Calculations on interstitial Na in monoclinic ZrO2 [P21/c] with DD-RSH-CAM (remark: a lower state may be missing; a further charge may be stable; this method missed its lab check) yield a highest stable charge of 1 e and a lowest stable charge of 0.00 e.

Calculations on wz-AlN:In,Y with 12.5% In and 12.5% Y as percentages of all cation sites (stress-free, Al36In6Y6N48 SQS supercell, one configuration, monodomain) with DFT (PBEsol) (remark: not checked against measurements) yield an elastic constant C11 of 293 GPa, an elastic constant C12 of 129 GPa, an elastic constant C13 of 113 GPa, an elastic constant C33 of 271 GPa and an elastic constant C44 of 83 GPa.

Calculations on the reaction MoO2Cl* + H2 → MoHOCl(OH)* on amorphous HfO2 (6.7 OH per nm²) that has undergone O-H* + MoO2Cl2 → O-MoO2Cl* + HCl (in-plane cell area 1.19 nm²) with HSE06-D3(BJ)//r²SCAN+rVV10 (remark: not checked against measurements; one patch of a glass that a learned potential made) yield a reaction energy (from the separated reactants to the adsorbed products) of 0.22 eV.

With HSE06 hybrid DFT, we obtain for a complex of an aluminum vacancy defect and a nitrogen vacancy defect in wurtzite AlN [P63mc] (lowest-energy configuration for each charge state) (remark: not checked against measurements) a relaxation volume (charge -2, Fermi level at the valence band top) of 1.7 Å³, a relaxation volume (charge -2, Fermi level at the conduction band bottom) of -12.3 Å³, a slope of the formation energy with tensile biaxial strain in the (001) plane (charge -2, Fermi level at the valence band top) of -293 meV/%, a slope of the formation energy with tensile strain under uniaxial stress along [100] (charge -2, Fermi level at the valence band top, minimum over orientations) of -114 meV/% and a slope of the formation energy with tensile strain under uniaxial stress along [100] (charge -2, Fermi level at the valence band top, maximum over orientations) of -85 meV/%.

With HSE06 (relaxed in HSE06), we obtain for an O vacancy holding one H in amorphous InGaZnO4 of low density (5.24 g/cm³) (Fermi level at the conduction band minimum, against ½O2 and ½H2) (remark: a learned potential made the glass; not checked against measurements) a standard deviation over sites of the formation energy (charge +1) of 0.32 eV.

Calculations on I on Se's site in free-standing monolayer InSe with HSE06 hybrid DFT (remark: a shallow level, mostly set by the cell's size; depends on the cell's size; such values missed their lab check) yield a transition level above valence band (+1/0) of 1.89 eV, a transition level below conduction band (+1/0) of 0.38 eV and a transition level relative to the vacuum level (+1/0) of -4.54 eV.

Calculations on a short-circuited capacitor of (001)-oriented monoclinic Hf0.5Zr0.5O2 (space group P21/c) with (0001)-oriented ruthenium electrodes (8 cation planes thick, ordered alloy, clamped to the polar phase's lattice, twofold axis a along the polar phase's long axis, hcp Ru strained to fit the film, abrupt single-domain model, planes counted from an interface, mean of both sides) with r²SCAN+rVV10 (remark: not checked against measurements; the electrode is strained by up to 5.9%) yield a mean cation Bader charge in cation plane 1 of 2.49 e, a mean cation Bader charge in cation plane 2 of 2.66 e, a mean cation Bader charge in cation plane 3 of 2.66 e and a mean cation Bader charge in cation plane 4 of 2.66 e.

Calculations on a complex of oxygen-site nitrogen and a hydrogen interstitial in alpha-Al2O3 (charge +1, spin 1/2, about C1 symmetry, nucleus: O with 4 Al at 1.87 to 1.99 Å, 2.55 Å from the atom with the most spin) with r²SCAN on HSE06 geometries (remark: in a test radical the isotropic part was over 25% off the all-electron value) yield an isotropic ¹⁷O hyperfine coupling a of -21.7 MHz and an axial ¹⁷O hyperfine coupling b (A∥ = a + 2b) of -15.0 MHz.

With optB88-vdW//rev-vdW-DF2, we obtain for SiBrI adsorbed on the Si-terminated Mo5Si3(110) surface (remark: the same calculation in rev-vdW-DF2 missed its lab check) a formation energy (against HBr(g), SiH4(g), HI(g) and H2(g)) of -2.92 eV.

With HSE06 hybrid DFT, we obtain for interstitial vanadium inside the layer in free-standing monolayer 2H-MoTe2 (remark: such sites, shapes and spins missed their lab check) a net spin moment (charge +1) of 0.0 μB, a distance from the V atom to its nearest neighbour, Mo (charge +1) of 2.40 Å, a Bader charge of the V atom (charge +1) of 0.92 e, a net spin moment (charge 0) of 1 μB, a distance from the V atom to its nearest neighbour, Mo (charge 0) of 2.42 Å and a Bader charge of the V atom (charge 0) of 0.92 e.

With optB88-vdW//rev-vdW-DF2, we obtain for F_ad on W(110) (remark: the same calculation in rev-vdW-DF2 missed its lab check on binding energies) a harmonic free energy of adsorption at 10 Pa (200 °C) of -4.06 eV, a harmonic free energy of adsorption at 10 Pa (300 °C) of -3.85 eV and a harmonic free energy of adsorption at 10 Pa (400 °C) of -3.65 eV.

Calculations on a 2-atom Mo cluster adsorbed on Cl-passivated Si(100)-2×1, one Cl bonded to every dimer atom (most stable isomer identified, with any surface reaction) with r²SCAN+rVV10 (remark: may include a change of the surface itself; it reacts with the surface, and a lower structure may well be missing) yield a shortest Mo-Mo distance within the cluster of 2.27 Å, a shortest distance to a surface Cl atom of 2.26 Å, a net Hirshfeld spin moment on the cluster of 0.0 μB and an adhesion energy against the free cluster frozen in this shape (positive if bound) of 5.64 eV.